Computed values

F on O's site in Ba2ScO3F (I4mm) (site 2a at 0 0 0.48) was studied in r2SCAN with HSE06 band edges, where its E(+/-) - E_VBM equals 4.60 eV and its E_CBM - E(+/-) equals 0.44 eV.